Calculated properties

* hydrogenated amorphous silicon carbonitride (a-SiCN:H, 39 at.% H, Si36N22C28H54 cell), reaction Si-N + CH3OH → Si-OCH3 + H-N of one molecule with one Si-N bond, at one 1.79 Å bond picked for a low product, with the attacked Si bonded to 4 N, and the leaving N to 3 Si at angles of 112° and 127° to the bond: PBE0-D3(BJ) on r²SCAN+rVV10 geometries (remark: not checked against measurements; the glass is a bond-switching model) energy of the pre-reaction complex relative to the gas-phase molecule and the bare glass -0.50 eV